Relaxed structures from a DFT study of interstitial H in amorphous In-Si-Zn oxide (In:Si:Zn = 3:1:2)

They can include metastable forms and reference structures, such as a clean host or a free molecule. Learned potentials proposed many of the starting structures, and made any amorphous part.

A periodic cell (HIn30O85Si10Zn20, charge +1), relaxed in r2SCAN:
146
Lattice="12.2445 0 0 0 12.2445 0 0 0 12.2445" pbc="T T T"
Zn 6.715 0.717 0.027
Zn 4.898 10.888 0.114
O 11.524 0.935 0.333
Zn 0.886 5.136 0.317
O 6.335 7.013 0.479
O 3.583 7.253 0.506
Zn 9.376 12.102 0.628
In 8.275 3.449 0.722
O 8.854 5.441 0.721
O 0.971 11.204 0.736
Si 2.095 7.856 0.811
In 7.144 9.199 0.834
O 7.623 11.282 0.777
O 4.142 4.32 0.905
In 2.717 0.299 1.127
O 4.893 0.469 1.098
O 0.147 3.484 1.106
O 6.68 2.3 1.305
O 1.101 6.712 1.442
O 10.52 7.688 1.489
O 5.315 9.905 1.743
In 4.965 6.134 1.79
O 2.142 9.015 1.943
In 4.741 2.72 2.234
In 8.805 6.746 2.308
O 10.385 11.861 2.392
O 2.665 1.899 2.613
Zn 0.998 2.814 2.778
O 8.002 8.738 2.759
O 8.703 3.34 2.896
Zn 0.831 10.198 2.873
Zn 7.647 1.639 2.98
In 11.856 7.352 2.988
O 3.384 11.511 3.003
In 5.643 11.736 2.987
O 5.495 4.575 3.175
In 3.822 9.339 3.248
In 9.238 10.343 3.284
O 11.442 1.948 3.412
O 0.63 12.057 3.427
O 4.786 7.423 3.5
O 7.813 12.027 3.539
Si 11.318 0.336 3.555
O 5.705 1.53 3.668
O 0.31 4.35 3.724
O 11.379 9.354 3.714
O 10.241 6.055 3.852
O 7.526 6.331 3.939
In 10.481 3.798 3.955
Zn 7.233 4.379 3.999
O 2.84 4.978 4.035
Zn 6.458 8.221 4.366
In 2.334 0.466 4.512
O 0.887 6.806 4.509
O 2.145 9.618 4.508
Si 1.384 5.214 4.574
Zn 4.485 5.713 4.607
O 5.479 10.061 4.552
O 10.704 12.026 4.955
O 8.939 10.127 5.43
Zn 8.498 12.141 5.425
Zn 6.146 2.062 5.481
O 7.657 3.337 5.543
In 8.89 6.755 5.484
O 3.916 0.313 5.835
In 11.041 9.989 5.83
O 1.693 2.053 5.905
O 4.761 3.275 6.024
O 10.547 3.633 6.002
Si 1.89 9.815 6.066
O 6.684 0.365 6.176
O 1.075 4.991 6.201
O 7.171 7.904 6.23
O 10.424 7.872 6.391
In 5.201 11.064 6.378
O 1.463 11.346 6.4
O 4.858 5.922 6.485
In 0.105 6.948 6.478
O 0.601 8.958 6.564
In 0.01 2.875 6.869
O 3.253 9.377 6.905
Zn 7.979 9.502 7.019
O 9.127 0.587 7.136
In 3.454 1.891 7.126
Si 4.875 4.442 7.15
In 8.726 3.69 7.273
O 8.646 5.859 7.363
Zn 6.66 6.538 7.692
O 11.076 10.895 7.802
O 11.734 1.091 7.907
Zn 2.041 5.05 7.945
O 6.677 10.652 7.917
Si 10.4 0.145 7.997
O 3.602 4.001 8.115
O 6.219 4.505 8.074
In 7.085 0.55 8.247
O 11.777 6.423 8.389
O 2.094 6.894 8.395
In 0.947 11.811 8.413
O 5.134 1.594 8.475
In 9.861 7.346 8.508
H 3.008 7.225 8.565
Si 3.331 9.593 8.552
O 10.196 3.441 8.715
O 0.812 3.74 8.705
O 4.188 10.966 8.651
O 8.904 9.214 8.754
O 2.428 1.046 8.878
O 7.819 2.358 8.873
O 1.81 9.834 9.115
O 4.007 8.345 9.287
O 9.839 0.086 9.544
O 6.693 7.119 9.626
In 6.008 3.197 9.716
In 11.369 4.768 9.743
Zn 5.867 10.59 9.681
In 0.782 7.688 9.824
Zn 4.188 0.459 9.891
Zn 10.358 10.357 9.949
In 2.057 2.719 10.06
O 11.181 8.595 10.074
Zn 7.645 8.764 10.094
In 9.519 2.11 10.178
O 9.596 6.113 10.222
O 6.226 0.146 10.415
O 0.366 11.624 10.491
O 4.762 5.412 10.763
O 4.184 2.872 10.852
O 11.482 2.959 10.973
In 4.931 7.475 10.966
O 7.376 3.981 11.095
In 7.686 6.028 11.223
O 12.184 6.13 11.152
O 5.898 9.437 11.202
Zn 1.898 10.391 11.154
O 2.253 4.534 11.251
O 3.37 11.586 11.426
Si 3.852 4.346 11.546
O 1.601 8.502 11.626
In 10.497 7.423 11.717
O 8.517 8.249 11.743
O 1.566 1.796 11.887
O 10.612 10.844 11.938
Si 11.989 11.699 12.005
O 8.831 1.607 12.056
Si 0.048 2.323 12.224

A periodic cell (HIn30O85Si10Zn20, charge +1), relaxed in HSE06:
146
Lattice="12.2445 0 0 0 12.2445 0 0 0 12.2445" pbc="T T T"
Zn 6.737 0.714 0.019
Zn 4.929 10.892 0.111
O 11.527 0.958 0.313
Zn 0.9 5.155 0.311
O 6.322 7.031 0.477
O 3.585 7.276 0.52
Zn 9.395 12.091 0.609
In 8.262 3.44 0.712
O 8.782 5.43 0.746
O 1.008 11.259 0.694
Si 2.099 7.876 0.822
In 7.155 9.207 0.842
O 7.638 11.278 0.756
O 4.153 4.326 0.902
In 2.741 0.28 1.137
O 4.902 0.455 1.109
O 0.171 3.492 1.092
O 6.673 2.304 1.302
O 1.106 6.734 1.446
O 10.531 7.616 1.48
In 4.968 6.146 1.781
O 5.334 9.916 1.757
O 2.15 9.037 1.95
In 4.747 2.729 2.23
In 8.808 6.744 2.313
O 10.389 11.839 2.392
O 2.675 1.891 2.584
O 8.04 8.744 2.736
Zn 0.995 2.803 2.759
O 8.71 3.329 2.893
Zn 7.642 1.635 2.967
In 11.839 7.327 2.991
Zn 0.842 10.156 2.965
O 3.396 11.512 3.021
In 5.639 11.743 2.993
O 5.487 4.589 3.164
In 3.836 9.345 3.247
In 9.232 10.351 3.298
O 11.443 1.92 3.406
O 0.64 12.036 3.437
O 4.779 7.426 3.493
O 7.805 12.022 3.537
Si 11.326 0.311 3.55
O 5.704 1.538 3.66
O 0.297 4.322 3.74
O 11.377 9.32 3.727
O 10.225 6.032 3.86
O 7.532 6.348 3.939
In 10.478 3.767 3.957
Zn 7.237 4.393 3.979
O 2.81 4.97 4.056
Zn 6.436 8.205 4.396
In 2.339 0.459 4.516
O 0.85 6.785 4.515
O 2.167 9.6 4.527
Si 1.356 5.201 4.588
Zn 4.456 5.716 4.597
O 5.477 10.063 4.566
O 10.709 11.993 4.942
O 8.935 10.121 5.431
Zn 8.487 12.128 5.434
Zn 6.158 2.086 5.471
O 7.66 3.367 5.542
In 8.883 6.742 5.488
O 3.909 0.304 5.84
In 11.026 9.974 5.836
O 1.701 2.038 5.907
O 4.757 3.267 6.037
O 10.562 3.58 5.993
Si 1.891 9.797 6.081
O 6.681 0.385 6.179
O 1.047 4.995 6.213
O 7.176 7.885 6.243
O 10.409 7.859 6.391
In 5.215 11.082 6.375
O 1.477 11.328 6.412
O 4.832 5.912 6.475
In 0.078 6.949 6.479
O 0.587 8.949 6.546
In 0.028 2.864 6.869
O 3.238 9.341 6.918
Zn 7.978 9.487 7.033
O 9.132 0.588 7.131
In 3.464 1.886 7.119
Si 4.848 4.445 7.15
In 8.756 3.675 7.253
O 8.655 5.838 7.355
Zn 6.661 6.519 7.708
O 11.067 10.895 7.796
O 11.745 1.079 7.881
O 6.688 10.673 7.906
Si 10.406 0.148 7.987
Zn 2.017 5.067 7.953
O 3.569 4 8.099
O 6.177 4.521 8.087
In 7.078 0.563 8.241
O 11.764 6.424 8.389
In 0.967 11.83 8.404
O 5.138 1.604 8.473
O 2.084 6.897 8.454
In 9.851 7.324 8.509
H 2.99 7.239 8.622
Si 3.328 9.591 8.552
O 4.196 10.958 8.623
O 10.186 3.444 8.719
O 0.798 3.737 8.712
O 8.907 9.18 8.756
O 2.438 1.065 8.865
O 7.819 2.363 8.856
O 1.818 9.858 9.117
O 3.999 8.355 9.308
O 9.855 0.105 9.533
O 6.7 7.114 9.643
In 6.018 3.201 9.704
In 11.354 4.769 9.741
Zn 5.865 10.602 9.669
Zn 4.189 0.456 9.88
In 0.772 7.677 9.859
Zn 10.414 10.368 9.933
In 2.093 2.751 10.037
O 11.185 8.585 10.088
Zn 7.667 8.746 10.119
In 9.506 2.111 10.169
O 9.583 6.118 10.233
O 6.228 0.153 10.401
O 0.363 11.636 10.459
O 4.197 2.907 10.835
O 4.765 5.446 10.783
O 11.403 3.006 11.004
In 4.939 7.496 10.974
O 7.364 3.981 11.09
O 12.168 6.126 11.149
Zn 1.903 10.407 11.148
O 2.27 4.556 11.247
In 7.669 6.022 11.235
O 5.924 9.445 11.19
O 3.393 11.586 11.428
Si 3.863 4.37 11.545
O 1.607 8.511 11.635
In 10.486 7.421 11.712
O 1.533 1.826 11.812
O 8.522 8.243 11.773
O 10.651 10.864 11.925
O 8.817 1.609 12.044
Si 12.015 11.736 11.981
Si 0.035 2.352 12.195

A periodic cell (HIn30O85Si10Zn20, charge +1), relaxed in r2SCAN:
146
Lattice="12.2445 0 0 0 12.2445 0 0 0 12.2445" pbc="T T T"
Zn 4.923 10.816 0.104
O 11.479 0.949 0.312
Zn 0.906 5.147 0.302
O 6.33 6.974 0.466
O 3.603 7.284 0.476
Zn 9.398 12.091 0.623
O 8.862 5.435 0.726
O 0.978 11.248 0.734
In 8.266 3.457 0.753
Si 2.114 7.878 0.796
O 4.093 4.396 0.945
In 7.131 9.039 0.876
In 2.777 0.296 1.122
O 5.044 0.331 1.054
O 0.147 3.503 1.088
O 7.946 10.944 1.19
O 6.56 2.456 1.334
O 1.141 6.721 1.434
O 10.546 7.645 1.494
O 5.323 9.848 1.748
In 4.955 6.182 1.812
O 2.169 9.039 1.926
In 4.646 2.877 2.367
In 8.862 6.69 2.354
O 10.381 11.866 2.447
O 2.678 1.929 2.518
Zn 0.982 2.786 2.745
O 7.952 8.604 2.847
Zn 0.824 10.22 2.827
O 8.704 3.371 2.899
Zn 7.544 1.759 3.015
In 11.909 7.367 2.992
O 3.406 11.554 2.987
In 5.64 11.763 2.995
In 8.95 10.462 3.105
O 5.488 4.651 3.229
In 3.84 9.357 3.246
O 11.448 1.954 3.394
O 0.642 12.074 3.43
O 4.785 7.438 3.528
Si 11.322 0.342 3.584
O 7.743 12.19 3.612
O 5.607 1.581 3.683
O 0.337 4.329 3.715
O 11.511 9.33 3.713
In 10.504 3.801 3.947
O 10.301 6.049 3.881
O 7.568 6.266 3.984
Zn 7.219 4.372 4.061
O 2.867 4.915 4.068
Zn 6.502 8.223 4.349
O 0.948 6.78 4.513
O 2.202 9.673 4.518
O 5.504 10.085 4.537
In 2.314 0.404 4.566
Si 1.403 5.177 4.585
Zn 4.462 5.769 4.646
O 10.759 12.096 5.024
O 8.915 10.178 5.336
Zn 8.535 12.193 5.44
Zn 6.096 2.037 5.509
In 8.914 6.766 5.493
O 7.639 3.272 5.551
In 11.024 10.014 5.735
O 3.934 0.306 5.846
O 1.696 2.038 5.913
O 10.544 3.614 5.99
O 4.738 3.284 6.063
Si 1.908 9.82 6.072
O 6.677 0.364 6.205
O 1.06 4.962 6.207
O 7.183 7.917 6.231
O 10.43 7.906 6.38
In 5.221 11.048 6.377
O 1.49 11.356 6.41
O 4.802 5.942 6.526
In 0.115 6.968 6.453
O 0.609 8.975 6.546
In 0.004 2.867 6.871
O 3.271 9.388 6.922
Zn 8.015 9.533 6.975
In 3.452 1.877 7.14
O 9.121 0.627 7.157
Si 4.839 4.46 7.181
In 8.733 3.672 7.255
O 8.656 5.851 7.36
Zn 6.677 6.548 7.685
O 11.054 10.906 7.784
O 11.742 1.094 7.919
O 6.691 10.643 7.92
Si 10.398 0.163 8.005
Zn 2.003 5.048 7.955
O 6.197 4.531 8.082
O 3.578 4.004 8.165
In 7.075 0.55 8.261
O 11.785 6.42 8.363
O 2.093 6.899 8.371
In 0.939 11.814 8.41
O 5.12 1.597 8.52
H 3.011 7.216 8.534
In 9.881 7.36 8.496
Si 3.341 9.591 8.57
O 10.18 3.411 8.704
O 0.787 3.731 8.73
O 8.909 9.22 8.733
O 4.207 10.956 8.694
O 2.435 1.04 8.881
O 7.78 2.37 8.866
O 1.817 9.837 9.119
O 4.008 8.335 9.3
O 9.835 0.11 9.556
O 6.707 7.109 9.625
In 5.995 3.237 9.723
In 11.335 4.763 9.731
Zn 5.902 10.573 9.685
In 0.788 7.686 9.813
Zn 4.185 0.436 9.898
Zn 10.382 10.366 9.923
In 2.11 2.746 10.036
O 11.184 8.592 10.064
Zn 7.679 8.751 10.088
In 9.428 2.13 10.206
O 9.617 6.111 10.201
O 6.262 0.126 10.448
O 0.376 11.63 10.482
O 4.833 5.367 10.781
O 4.211 2.859 10.929
In 4.954 7.452 10.947
O 11.285 3.021 11.051
O 7.471 3.941 11.063
O 12.198 6.126 11.132
O 2.288 4.567 11.229
In 7.721 6.011 11.211
O 5.94 9.427 11.213
Zn 1.894 10.404 11.154
O 3.375 11.595 11.455
Si 3.869 4.355 11.578
O 1.594 8.517 11.619
In 10.518 7.416 11.72
O 8.52 8.176 11.728
O 1.476 1.833 11.792
O 10.633 10.846 11.918
Si 11.994 11.722 11.993
O 8.668 1.526 12.088
Zn 6.604 0.952 12.221
Si 12.225 2.356 12.196

A periodic cell (HIn30O85Si10Zn20, charge +1), relaxed in HSE06:
146
Lattice="12.2445 0 0 0 12.2445 0 0 0 12.2445" pbc="T T T"
Zn 4.959 10.804 0.112
O 11.459 0.992 0.282
Zn 0.928 5.173 0.287
O 6.323 6.997 0.47
O 3.612 7.321 0.487
Zn 9.422 12.075 0.612
In 8.27 3.437 0.734
O 8.789 5.421 0.746
O 1.019 11.337 0.693
Si 2.123 7.908 0.805
O 4.123 4.429 0.932
In 7.141 9.032 0.892
O 5.081 0.296 1.084
O 0.151 3.528 1.056
In 2.828 0.241 1.174
O 7.977 10.919 1.185
O 6.556 2.466 1.324
O 1.151 6.752 1.434
O 10.552 7.577 1.487
In 4.962 6.199 1.808
O 5.34 9.85 1.776
O 2.19 9.074 1.931
In 4.655 2.892 2.341
O 2.709 1.97 2.358
In 8.866 6.676 2.359
O 10.388 11.834 2.458
Zn 0.995 2.766 2.684
O 7.971 8.597 2.849
O 8.721 3.349 2.884
Zn 0.849 10.16 2.933
Zn 7.533 1.755 2.992
In 11.893 7.331 2.989
O 3.414 11.565 3.05
In 5.629 11.775 3.032
In 8.921 10.472 3.104
O 5.48 4.661 3.218
In 3.863 9.355 3.259
O 11.467 1.917 3.372
O 0.657 12.04 3.444
O 4.788 7.44 3.526
Si 11.334 0.311 3.582
O 7.728 12.188 3.61
O 5.606 1.604 3.675
O 0.342 4.285 3.713
O 11.53 9.273 3.746
In 10.519 3.76 3.929
O 10.292 6.013 3.882
Zn 7.226 4.373 4.027
O 7.579 6.267 3.979
O 2.849 4.905 4.081
Zn 6.511 8.214 4.355
O 0.913 6.746 4.509
O 2.226 9.646 4.548
Si 1.385 5.152 4.586
Zn 4.442 5.768 4.638
O 5.506 10.091 4.56
In 2.268 0.313 4.67
O 10.78 12.067 5.021
O 8.909 10.178 5.33
Zn 8.524 12.181 5.448
Zn 6.104 2.067 5.499
O 7.642 3.3 5.546
In 8.903 6.736 5.495
In 11.005 9.996 5.738
O 3.926 0.28 5.879
O 1.693 1.995 5.941
O 10.563 3.565 5.961
O 4.728 3.28 6.088
Si 1.906 9.767 6.102
O 6.671 0.387 6.206
O 1.035 4.954 6.205
O 7.19 7.892 6.238
In 0.064 6.948 6.429
O 10.404 7.889 6.368
In 5.244 11.058 6.387
O 1.492 11.308 6.429
O 4.751 5.936 6.52
O 0.595 8.937 6.542
In 0.008 2.857 6.882
O 3.262 9.344 6.945
Zn 8.015 9.511 6.983
In 3.468 1.873 7.138
O 9.127 0.629 7.152
In 8.773 3.65 7.222
Si 4.798 4.47 7.189
O 8.669 5.823 7.353
Zn 6.687 6.53 7.707
O 11.04 10.899 7.779
O 11.755 1.073 7.893
Zn 1.966 5.084 7.948
O 6.708 10.664 7.914
Si 10.402 0.159 7.996
O 6.143 4.559 8.099
O 3.529 4.008 8.156
In 7.065 0.566 8.253
O 11.773 6.424 8.352
In 0.967 11.847 8.415
O 5.127 1.616 8.524
O 2.097 6.906 8.456
In 9.875 7.348 8.493
H 3.008 7.224 8.63
Si 3.341 9.594 8.58
O 10.19 3.39 8.681
O 0.758 3.751 8.729
O 8.91 9.185 8.73
O 4.218 10.953 8.671
O 7.777 2.382 8.838
O 2.455 1.066 8.871
O 1.829 9.872 9.123
O 4.008 8.357 9.337
O 9.849 0.13 9.546
O 6.721 7.11 9.645
In 6.005 3.247 9.711
In 11.298 4.767 9.722
Zn 5.902 10.587 9.679
In 0.774 7.679 9.848
Zn 4.185 0.441 9.897
Zn 10.46 10.387 9.921
In 2.157 2.82 9.982
O 11.184 8.582 10.079
Zn 7.711 8.736 10.115
In 9.393 2.13 10.188
O 9.602 6.117 10.201
O 6.258 0.138 10.433
O 0.366 11.633 10.449
O 4.858 5.406 10.789
O 4.225 2.906 10.911
O 7.475 3.934 11.049
In 4.971 7.476 10.961
O 11.091 3.123 11.129
O 12.179 6.123 11.123
O 2.32 4.622 11.219
In 7.708 6.001 11.221
O 5.975 9.439 11.209
Zn 1.899 10.431 11.157
O 3.405 11.596 11.477
O 1.341 1.918 11.605
Si 3.891 4.395 11.571
O 1.595 8.539 11.631
In 10.507 7.408 11.715
O 8.527 8.16 11.759
O 10.682 10.874 11.915
Si 12.022 11.784 11.97
O 8.643 1.508 12.078
Si 12.152 2.422 12.139
Zn 6.611 0.943 12.222

A periodic cell (HIn30O85Si10Zn20, charge +1), relaxed in r2SCAN:
146
Lattice="12.2445 0 0 0 12.2445 0 0 0 12.2445" pbc="T T T"
Zn 6.414 1.175 0
Zn 5.042 11.04 0.046
O 11.496 0.95 0.324
Zn 0.915 5.152 0.315
H 9.115 10.159 0.429
O 6.281 6.906 0.514
O 3.568 7.25 0.499
O 8.849 5.443 0.733
Zn 9.534 0.069 0.751
In 8.324 3.468 0.779
Si 2.082 7.871 0.803
O 0.941 11.232 0.763
In 7.005 8.918 0.925
O 4.051 4.313 0.967
O 8.443 10.573 1.007
O 0.152 3.509 1.115
In 2.712 0.262 1.172
O 4.875 0.583 1.199
O 6.593 2.528 1.353
O 1.099 6.732 1.461
O 10.49 7.664 1.523
O 5.4 10.046 1.719
In 4.877 6.102 1.84
O 2.166 9.051 1.914
In 4.643 2.766 2.343
In 8.806 6.665 2.379
O 10.409 11.897 2.459
O 2.628 1.889 2.635
Zn 0.985 2.835 2.791
O 8.724 3.329 2.925
O 7.901 8.584 2.878
Zn 0.804 10.194 2.862
Zn 7.603 1.698 3.009
In 11.849 7.34 3.029
O 3.386 11.523 3.037
In 9.193 10.269 3.128
In 5.582 11.79 3.115
In 3.829 9.361 3.231
O 5.443 4.591 3.257
O 11.466 1.96 3.447
O 7.775 12.038 3.377
O 4.795 7.457 3.494
O 0.637 12.045 3.478
Si 11.339 0.35 3.619
O 5.707 1.592 3.703
O 0.32 4.374 3.738
O 11.338 9.366 3.662
O 10.254 6.034 3.874
In 10.502 3.808 3.991
O 2.826 5.059 4.041
O 7.544 6.23 4.035
Zn 7.181 4.334 4.09
Zn 6.481 8.229 4.391
O 2.141 9.626 4.483
In 2.315 0.459 4.575
Si 1.37 5.236 4.63
O 0.84 6.816 4.599
O 5.438 10.064 4.58
Zn 4.462 5.772 4.663
O 10.712 12.061 5.016
O 8.895 10.134 5.345
Zn 8.547 12.13 5.314
Zn 6.09 2.013 5.54
In 8.92 6.772 5.518
O 7.641 3.233 5.577
O 3.993 0.359 5.81
In 10.978 9.979 5.798
O 1.713 2.049 5.937
O 6.702 0.262 6.048
O 10.552 3.624 6.026
Si 1.888 9.841 6.039
O 4.74 3.257 6.102
O 1.111 4.934 6.238
O 7.167 7.935 6.252
O 10.429 7.898 6.423
In 5.139 11.014 6.435
O 1.571 11.399 6.391
O 4.876 5.913 6.527
O 0.542 9.079 6.502
In 0.23 7.011 6.647
In 0.06 2.952 6.893
O 3.233 9.343 6.882
Zn 7.993 9.531 7.011
O 9.135 0.601 7.086
In 3.453 1.865 7.161
Si 4.847 4.443 7.21
In 8.741 3.681 7.263
O 8.583 5.84 7.363
Zn 6.637 6.545 7.688
O 11.055 10.928 7.814
O 11.757 1.117 7.884
Si 10.404 0.201 7.988
O 6.699 10.697 7.961
In 7.14 0.536 8.075
O 6.196 4.477 8.121
Zn 2.073 5.205 8.057
O 1.838 7.064 8.149
O 3.569 4.019 8.184
O 11.583 6.293 8.369
In 0.942 11.814 8.391
O 5.162 1.473 8.531
In 9.801 7.324 8.525
Si 3.28 9.495 8.544
O 4.179 10.886 8.621
O 10.137 3.374 8.738
O 0.811 3.79 8.758
O 8.874 9.211 8.772
O 2.441 1.042 8.894
O 7.759 2.28 8.884
O 1.782 9.865 9.097
O 3.965 8.352 9.39
O 9.82 0.137 9.53
O 6.685 7.085 9.633
In 5.997 3.165 9.723
Zn 5.837 10.545 9.687
In 11.296 4.736 9.756
In 0.773 7.634 9.802
Zn 4.115 0.372 9.908
Zn 10.399 10.347 9.873
In 2.097 2.761 10.034
O 11.162 8.556 10.089
Zn 7.648 8.736 10.141
In 9.395 2.117 10.235
O 9.553 6.074 10.248
O 0.404 11.653 10.483
O 6.003 12.233 10.792
O 4.215 2.835 10.92
O 4.884 5.332 10.852
In 4.908 7.428 10.945
O 11.253 3.019 11.093
O 7.498 3.869 11.062
Zn 1.905 10.36 11.131
O 2.308 4.582 11.229
In 7.658 5.962 11.213
O 12.173 6.099 11.159
O 5.964 9.38 11.222
O 3.331 11.572 11.512
Si 3.878 4.323 11.593
O 1.561 8.493 11.621
In 10.482 7.361 11.74
O 1.475 1.857 11.801
O 8.482 8.145 11.783
O 10.623 10.886 11.882
Si 12.009 11.717 11.977
O 8.656 1.533 12.134
Si 12.229 2.372 12.214

A periodic cell (HIn30O85Si10Zn20, charge +1), relaxed in HSE06:
146
Lattice="12.2445 0 0 0 12.2445 0 0 0 12.2445" pbc="T T T"
Zn 6.444 1.148 0.015
Zn 5.064 11.017 0.041
O 11.48 0.986 0.296
Zn 0.934 5.176 0.299
H 9.127 10.151 0.44
O 6.273 6.929 0.514
O 3.573 7.275 0.513
Zn 9.557 0.062 0.736
O 0.97 11.301 0.731
In 8.311 3.452 0.773
O 8.769 5.428 0.751
Si 2.089 7.894 0.813
In 7.018 8.914 0.934
O 4.064 4.327 0.966
O 8.457 10.566 1.011
O 0.171 3.525 1.087
In 2.766 0.202 1.22
O 4.933 0.508 1.215
O 6.576 2.536 1.359
O 1.106 6.756 1.463
O 10.505 7.59 1.51
O 5.412 10.02 1.737
In 4.885 6.117 1.833
O 2.175 9.076 1.922
In 4.648 2.788 2.35
In 8.816 6.655 2.38
O 10.417 11.884 2.464
O 2.654 1.885 2.572
Zn 0.992 2.82 2.748
O 8.737 3.314 2.916
O 7.931 8.582 2.872
Zn 0.814 10.15 2.947
Zn 7.587 1.7 3
In 11.836 7.314 3.031
In 9.189 10.28 3.135
O 3.405 11.517 3.075
In 5.599 11.781 3.12
In 3.847 9.356 3.241
O 5.436 4.608 3.253
O 11.484 1.936 3.437
O 7.776 12.04 3.383
O 4.799 7.459 3.493
O 0.653 12.024 3.489
Si 11.354 0.33 3.617
O 5.693 1.593 3.698
O 0.323 4.345 3.737
O 11.335 9.333 3.666
O 10.247 6.006 3.875
In 10.514 3.78 3.978
O 7.561 6.24 4.029
Zn 7.189 4.348 4.071
O 2.805 5.061 4.064
Zn 6.496 8.226 4.389
O 2.166 9.604 4.506
In 2.309 0.428 4.61
Si 1.348 5.222 4.637
O 0.803 6.793 4.609
O 5.447 10.069 4.593
Zn 4.44 5.785 4.661
O 10.73 12.039 5.01
O 8.9 10.135 5.342
Zn 8.547 12.123 5.323
Zn 6.096 2.039 5.529
In 8.921 6.759 5.517
O 7.64 3.259 5.576
O 3.986 0.338 5.827
In 10.968 9.971 5.803
O 1.721 2.025 5.948
O 10.567 3.573 6.003
O 6.7 0.284 6.051
O 4.73 3.25 6.129
Si 1.891 9.821 6.059
O 1.082 4.925 6.239
O 7.179 7.919 6.253
O 10.416 7.892 6.416
In 5.161 11.024 6.435
O 1.577 11.379 6.402
O 4.848 5.905 6.529
O 0.528 9.073 6.485
In 0.207 7.014 6.654
In 0.07 2.938 6.89
O 3.223 9.318 6.901
Zn 7.999 9.514 7.02
O 9.142 0.597 7.087
In 3.468 1.85 7.16
In 8.778 3.668 7.234
Si 4.815 4.446 7.222
O 8.586 5.818 7.348
Zn 6.635 6.526 7.694
O 11.046 10.93 7.82
O 11.766 1.107 7.867
Si 10.409 0.204 7.992
Zn 2.034 5.215 8.045
O 6.717 10.715 7.952
In 7.142 0.547 8.063
O 6.15 4.494 8.143
O 3.53 4.026 8.183
O 1.79 7.072 8.166
O 11.547 6.28 8.355
In 0.962 11.84 8.39
O 5.171 1.479 8.53
In 9.785 7.307 8.52
Si 3.281 9.502 8.553
O 4.198 10.877 8.606
O 10.13 3.364 8.731
O 0.779 3.794 8.756
O 8.877 9.18 8.774
O 2.459 1.062 8.886
O 7.754 2.287 8.86
O 1.795 9.902 9.098
O 3.941 8.361 9.419
O 9.829 0.166 9.529
O 6.689 7.081 9.647
In 6.005 3.16 9.712
In 11.264 4.738 9.748
Zn 5.849 10.564 9.681
In 0.769 7.631 9.831
Zn 4.119 0.378 9.916
Zn 10.455 10.356 9.872
In 2.137 2.822 9.985
O 11.17 8.548 10.103
In 9.355 2.126 10.23
Zn 7.67 8.713 10.163
O 9.534 6.082 10.255
O 0.387 11.653 10.456
O 6.003 12.241 10.777
O 4.227 2.871 10.906
O 4.909 5.364 10.879
In 4.915 7.449 10.952
O 7.496 3.854 11.054
O 12.162 6.096 11.142
Zn 1.898 10.383 11.136
O 11.088 3.105 11.168
O 2.338 4.625 11.218
In 7.639 5.946 11.219
O 5.986 9.389 11.216
O 3.344 11.576 11.533
O 1.365 1.928 11.643
Si 3.897 4.35 11.594
O 1.569 8.505 11.63
In 10.474 7.356 11.729
O 8.491 8.141 11.81
O 10.652 10.91 11.886
Si 12.025 11.765 11.96
O 8.62 1.515 12.137
Si 12.171 2.426 12.166
